Calculated properties

We ran r2SCAN with HSE06 band edges on a vacancy on the tin sublattice in As4BeSn2Zn [#82] (2b site (0, 0, 0.5), under growth conditions most favorable to the defect) (remark: further charges may be stable) and found that its formation energy E_f of the defect with charge -4 for a Fermi level at the top of the valence band is 6.51 eV.
We ran DFT-HSE06 on nitrogen at the oxygen position in O3Sr2Zn [#62] (Wyckoff position 4c at (0.02, 0.25, 0.4)) and found that its charge-state transition level (0/+) referenced to the VBM is 0.70 eV, its charge-state transition level (0/+) under the CBM is 3.59 eV, its charge-state transition level (-/0) referenced to the VBM is 2.17 eV and its charge-state transition level (-/0) under the CBM is 2.12 eV.